DFT results

GaIn3Sb4 (space group I-42m, No. 121), neutral missing indium atom (v_{In}) (site 2 of 2), 40-atom cell, from the pure elements
functional: r2SCAN
remark: doubtful
energy of formation: 2.6 eV

Ta2W3Mo2 (space group C2/m), neutral W vacancy (8-fold site), 28-atom cell, from the pure elements
functional: r2SCAN
remark: doubtful
energy of formation: 4.1 eV

In7GaP3As5 (space group P1), neutral Ga-on-As antisite (site 4 of 5), 32-atom cell, from the pure elements
functional: HSE06
remark: doubtful: it includes the strain energy of another functional's geometry
energy of formation: 2.5 eV

SnB2TiO6 (space group R-3), neutral O interstitial, 40-atom cell, from the pure elements
functional: mBEEF
remark: doubtful: it includes the strain energy of another functional's geometry
energy of formation: -0.7 eV

AuYSi (space group P6_3mc, No. 186), neutral missing silicon atom (v_{Si}), 24-atom cell, from the pure elements
functional: WC
remark: doubtful: it includes the strain energy of another functional's geometry
energy of formation: 2.1 eV

Zn2HgMgTe4 (space group P3m1, No. 156), neutral missing magnesium atom (v_{Mg}), 32-atom cell, from the pure elements
functional: SevenNet-l3i5 (machine-learned potential)
energy of formation: 2.4 eV

ZnRh3W2 (space group P4/mmm, No. 123), neutral zinc on the rhodium site (Zn_{Rh}) (next to 4 Rh, 4 W and 4 Zn), 24-atom cell, from the pure elements
functional: HSE06
remark: doubtful: it includes the strain energy of another functional's geometry
energy of formation: 1.0 eV

InCuPd2Sc4 (space group R-3m, No. 166), neutral scandium on the copper site (Sc_{Cu}), 32-atom cell, from the pure elements
functional: r2SCAN
energy of formation: 1.6 eV